LC-ωPBE-D3(BJ)/SMD//B3LYP-D4 gives the aqueous oxidation of the Ge-Ge bond of GeH-Ge at a corner of a ten-atom cage cut from germanium and capped with H, as on a (111) face (a cluster model of germanium) by HO2⁻ (3 additional explicit water molecules, 1 M etchant, single-step oxidation, alternative to the lowest pathway found) (remark: this method missed its lab check; ωB97M-V's barriers for Ge and SiGe are far above those from measured etch rates) a Δ‡G at 25 °C (greatest increase from the reactants or any preceding local minimum) of 156.5 kJ mol⁻¹.

ωB97M-V/SMD//B3LYP-D4 gives the Si–Si cleavage step in silicon wet etching by aqueous HF₂⁻ with NH₄⁺ (cluster model SiH(SiH₃)(OH)-SiH₃) (microsolvated by 3 additional H2O, c(preassociated etchant) = 1 mol/L, competing associative path, not the lowest path found) (remark: this method missed its lab check) a Δ‡G at 25 °C (greatest increase from the reactants or any preceding local minimum) of 77.7 kJ mol⁻¹.